DFT results

At the r²SCAN level, tetragonal AlVNi₂ (P4/mmm, tetragonal) shows a closest Ni–Al contact distance of 2.46 Å and a closest Ni–V contact distance of 2.57 Å.

At the r²SCAN level, rhombohedral Fe₁₅Cr₂Sm₂ (R-3m, rhombohedral) shows a density of electronic states at ε_F of 0.61 per eV per atom.

According to r²SCAN, tetragonal RhNb₈ (I4/mmm, tetragonal) has a ΔH_f of -0.16 eV atom⁻¹.

According to r2SCAN+U, AgCu3Co4O12 (Im-3) has a principal EFG component V_zz at the Ag site of 0.40 ×10²¹ V/m², an EFG asymmetry parameter η at the Ag site of 0.28, a principal EFG component V_zz at the Cu site of -13.1 ×10²¹ V/m², an EFG asymmetry parameter η at the Cu site of 0.14, an absolute value of the nuclear quadrupole coupling constant of copper of 69.7 MHz and a max. NQR freq. (Cu) of 35.0 MHz.

At the r²SCAN level, tetragonal Ga₂CuRu (P4/mmm, tetragonal) shows a volume of 13.4 Å^3/atom.

At the r²SCAN level, tetragonal AlTaRu₂ (P4/mmm, tetragonal) shows a ΔH_f of -0.76 eV atom⁻¹.

According to r2SCAN+rVV10, tetragonal BiLaSr (P4/nmm, tetragonal) has a nearest-neighbour La–La distance of 3.41 Å and a closest Sr–Bi contact distance of 3.47 Å.

At the r²SCAN level, CaAu2ZnAl2 (P-3m1) shows a colour parameter L* of 84, a CIELAB a* of -2, a CIELAB b* of 3 and a CIELAB chroma C* of 4.

At the r²SCAN level, monoclinic IrAgF₅ (C2/c, monoclinic) shows a principal EFG component V_zz at the Ag site of 4.24 ×10²¹ V/m² and an EFG asymmetry parameter η at the Ag site of 0.60.

According to r2SCAN+rVV10, triclinic Hg₂TlRbBr₈ (P-1, triclinic) has a calculated minimum direct energy gap of 1.92 eV and a calculated E_g^SOC of 1.75 eV.

According to r²SCAN, monoclinic Bi₃Ni₃VMg₂ (Cc, monoclinic) has an avg. spin mag. moment per V integration sphere of 1.60 μ_B.

At the r²SCAN level, monoclinic OsSrO₅ (Cc, monoclinic) shows a ΔH_f of -1.67 eV atom⁻¹.

At the HSE level, tetragonal Co₂Rb₃F₇ (I4/mmm, tetragonal) shows a calculated E_g of 5.13 eV.

According to r2SCAN+U+rVV10, CsSrVBr6 (P312) has a closest V–Br contact distance of 2.57 Å, a closest Sr–Br contact distance of 3.02 Å and a closest Cs–Br contact distance of 3.55 Å.

According to r²SCAN, SrCu2GeS4 (Pmn21) has an electron band mass of 0.25 mₑ.

At the r2SCAN+U level, rhombohedral MnIO₂ (R-3m, rhombohedral) shows a mean Bader basin volume V_Bader of Mn of 10.0 Å^3, a mean Bader basin volume V_Bader of I of 24.4 Å^3 and a mean Bader basin volume V_Bader of O of 13.4 Å^3.

At the r²SCAN level, Ca5Pt2Ge (I4/mcm) shows a principal EFG component V_zz at the Ge site of 1.17 ×10²¹ V/m², an EFG asymmetry parameter η at the Ge site of 0.00, an absolute value of the nuclear quadrupole coupling constant of germanium of 5.52 MHz and a max. NQR freq. (Ge) of 0.920 MHz.

According to r2SCAN+U, monoclinic RaPuP₂O₈ (C2/c, monoclinic) has a number of electrons in occupied 6d states per Pu atom of 1.4, a barycentre of the filled part of the Pu 6d band referenced to the valence band edge E_v of -3.76 eV, a number of electrons in occupied 5f states per Pu atom of 4.7, a barycentre of the filled part of the Pu 5f band referenced to the valence band edge E_v of -1.29 eV, a number of electrons in occupied 3p states per P atom of 1.0 and a barycentre of the filled part of the P 3p band referenced to the valence band edge E_v of -4.84 eV.

According to r2SCAN+SOC, monoclinic VPbKO₅ (C2/c, monoclinic) has a band gap E_g including spin-orbit coupling (r2SCAN) of 1.79 eV.

At the r²SCAN level, tetragonal AlIr₅Sc₂B₂ (P4/mbm, tetragonal) shows a calculated E_g of 0.00 eV.

According to r²SCAN, cubic Fe₄HfSb (F-43m, cubic) has a number of electrons in occupied 5p states per Sb atom of 3.7 and an occupied Sb 5p band center relative to the Fermi level of -4.66 eV.

At the r2SCAN+rVV10 level, tetragonal MnRbAs (P4/nmm, tetragonal) shows a m_n* parallel to the (001) plane of 0.29 mₑ and an effective electron mass in the c direction of 0.36 mₑ.

At the r²SCAN level, orthorhombic AgAu₂Sb (Pmc2₁, orthorhombic) shows a principal EFG component V_zz at the Ag site of 5.37 ×10²¹ V/m², an EFG asymmetry parameter η at the Ag site of 0.64, a principal EFG component V_zz at the Sb site of -3.41 ×10²¹ V/m², an EFG asymmetry parameter η at the Sb site of 0.60, an absolute value of the nuclear quadrupole coupling constant of antimony of 44.8 MHz and a max. NQR freq. (Sb) of 12.7 MHz.

According to r²SCAN, orthorhombic ScAsSe (Pnma, orthorhombic) has an energy separation between the two highest valence bands of 0.00 eV.